{"formula": "triclinic NH4NiMoSe4", "sg": "P1, #1", "xc": "r2SCAN+rVV10", "average on-site plus induced spin moment μs per Ni [μB]": 1}
{"formula": "tetragonal ScTi2Zn3", "sg": "P4/mmm, #123", "xc": "r²SCAN", "average on-site plus induced spin moment μs per Ti [μB]": 0.85}
{"formula": "monoclinic VO(OH)2", "sg": "C2/c, #15", "xc": "r2SCAN+U+rVV10", "average on-site plus induced spin moment μs per V [μB]": 1}
{"formula": "monoclinic Cs2RbTiCl6", "sg": "C2/m, #12", "xc": "r2SCAN+U+rVV10", "average on-site plus induced spin moment μs per Ti [μB]": 1}
{"formula": "rhombohedral BiMg2FeO6", "sg": "R3, #146", "xc": "r2SCAN+U", "average on-site plus induced spin moment μs per Fe [μB]": 5}
{"formula": "Li4PdSbO6", "sg": "C2", "xc": "r²SCAN", "average on-site plus induced spin moment μs per Pd [μB]": 1}
{"formula": "monoclinic AgHfTeO6", "sg": "C2/c, #15", "xc": "r²SCAN", "average on-site plus induced spin moment μs per Ag [μB]": 1}
{"formula": "triclinic Na2AgMnBr6", "sg": "P1, #1", "xc": "r²SCAN", "average on-site plus induced spin moment μs per Mn [μB]": 3.99}
{"formula": "orthorhombic HfTiAu6", "sg": "Pmm2, #25", "xc": "r²SCAN", "average on-site plus induced spin moment μs per Ti [μB]": 0.38}
{"formula": "hexagonal GdYO2", "sg": "P63/mmc, #194", "xc": "r²SCAN", "average on-site plus induced spin moment μs per Gd [μB]": 7.23}
{"formula": "tetragonal TiNbPt6", "sg": "P4/mmm, #123", "xc": "r²SCAN", "average on-site plus induced spin moment μs per Ti [μB]": 0.37, "average on-site plus induced spin moment μs per Nb [μB]": 0.45}
{"formula": "LaPdIrO6", "sg": "P-31c", "xc": "r²SCAN", "average on-site plus induced spin moment μs per Ir [μB]": 2}
{"formula": "trigonal ZnPtIrO6", "sg": "P-31c, #163", "xc": "r²SCAN", "average on-site plus induced spin moment μs per Ir [μB]": 2.79}
{"formula": "SrFeRuAs2", "sg": "I-4m2", "xc": "r²SCAN", "average on-site plus induced spin moment μs per Fe [μB]": 2.62}
{"formula": "monoclinic MnTiO4", "sg": "P2/c, #13", "xc": "r2SCAN+U", "average on-site plus induced spin moment μs per Mn [μB]": 3}
{"formula": "Sr4NiSb3O12", "sg": "Im-3m", "xc": "r²SCAN", "average on-site plus induced spin moment μs per Ni [μB]": 1.57}
{"formula": "rhombohedral Ba4AgF10", "sg": "R-3m, #166", "xc": "r²SCAN", "average on-site plus induced spin moment μs per Ag [μB]": 1}
{"formula": "triclinic NaVTcS3", "sg": "P-1, #2", "xc": "r²SCAN", "average on-site plus induced spin moment μs per V [μB]": 1.98, "average on-site plus induced spin moment μs per Tc [μB]": 0.30}
{"formula": "Sr3CoIrO6", "sg": "C2/c", "xc": "r2SCAN+U", "average on-site plus induced spin moment μs per Co [μB]": 3, "average on-site plus induced spin moment μs per Ir [μB]": 1}
{"formula": "monoclinic AuGe(PO4)2", "sg": "C2/m, #12", "xc": "r²SCAN", "average on-site plus induced spin moment μs per Au [μB]": 1}
{"formula": "EuOs4Sb12", "sg": "Im-3", "xc": "r2SCAN+U", "average on-site plus induced spin moment μs per Eu [μB]": 6.31}
{"formula": "tetragonal SrCrO3", "sg": "P4/mmm", "xc": "r²SCAN", "average on-site plus induced spin moment μs per Cr [μB]": 1.93}
{"formula": "monoclinic Sr2NiMoO6", "sg": "P21/c, #14", "xc": "r2SCAN+U", "average on-site plus induced spin moment μs per Ni [μB]": 2}
{"formula": "La3IrO7", "sg": "Cmcm", "xc": "r²SCAN", "average on-site plus induced spin moment μs per Ir [μB]": 2}
{"formula": "Na3Cr3SiSe8", "sg": "R-3m", "xc": "r²SCAN", "average on-site plus induced spin moment μs per Cr [μB]": 3}
{"formula": "GdAgS2", "sg": "P41212", "xc": "r²SCAN", "average on-site plus induced spin moment μs per Gd [μB]": 7}
{"formula": "rhombohedral Mg3Ni3PdO8", "sg": "R-3m, #166", "xc": "r2SCAN+U", "average on-site plus induced spin moment μs per Ni [μB]": 2}
{"formula": "tetragonal MgMnWO6", "sg": "P42nm, #102", "xc": "r2SCAN+U", "average on-site plus induced spin moment μs per Mn [μB]": 3}
{"formula": "rhombohedral CoSc2TiO6", "sg": "R3, #146", "xc": "r2SCAN+U", "average on-site plus induced spin moment μs per Co [μB]": 3}
{"formula": "Bi2AlCrO6", "sg": "R3", "xc": "r2SCAN+U", "average on-site plus induced spin moment μs per Cr [μB]": 3}
{"formula": "tetragonal SrLaCuO4", "sg": "I4mm, #107", "xc": "r²SCAN", "average on-site plus induced spin moment μs per Cu [μB]": 1.2}
{"formula": "orthorhombic TlEuCl3", "sg": "Cmcm, #63", "xc": "r2SCAN+U", "average on-site plus induced spin moment μs per Eu [μB]": 6.97}